Calculated properties

According to transition-state theory on PBEsol with r2SCAN+rVV10's prefactor, a single Mn adatom at an A step (with a square microfacet) of Au(111) (remark: the same calculation in r2SCAN+rVV10 missed its lab check on barriers) has an adatom jump rate per path on the terrace at 25 °C of 4.4e+10 s⁻¹.